crystal & symmetry & system & functional & result \\
\hline
MgRuAs & P4/nmm & Mn substituting for Ru, 1 in 8 & DFT-r2SCAN & lattice constant a 4.101 Å; lattice constant c 6.037 Å; mean distance from the doped site to its 12 nearest neighbours 2.737 Å; change in volume per atom -0.314 % \\
Rh₃RuHf₄ & I4/mmm & - & DFT-r2SCAN & lattice constant a 4.525 Å; lattice constant c 13.37 Å \\